DFT results

Crystal	Space group	Case	experiment	Theory	Remark	Theoretical band-gap energy [eV]
Zr4CdGa	I422	-	-	rev-vdW-DF2	-	0.00
ScNi2B2	C2/c, #15	-	-	DFT (r2SCAN)	-	0.00
Ca2Co3Zn	R-3m	-	-	DFT (PBEsol)	-	0.00
BaSrCu3O5	Amm2, #38	(001)-plane biaxial strain: -3%, cell clamped out of plane	-	DFT (PBEsol)	-	0.00
ZrRuFeSn	F-43m, #216	-	-	r²SCAN+rVV10	-	0.27
TiS2	Cm, #8	-	TiS2 (C6 (CdI2 type), P-3m1): optical gap = 0.7 eV (298 K, near-stoichiometric, slightly Ti-rich)	HSE06+D3(BJ)	doubtful	0.34
Ta4Pd5Pt	Cmmm	-	-	DFT (r2SCAN)	-	0.00
Bi2PS	R-3m, #166	-	-	DFT (PBEsol)	-	0.00
Sc2Se2Te	Immm, #71	biaxial ε∥ = +1.5%, (100) plane	-	evGW@r²SCAN	-	2.23
ScSI	R-3m, #166	-	-	optB88-vdW	-	1.52
PtIrNi2Al4	Pmm2, #25	-	-	HSEsol	-	0.00
Ga2Al4N3As3	Cm	+1.6% uniaxial strain along [100]	-	TM	-	0.00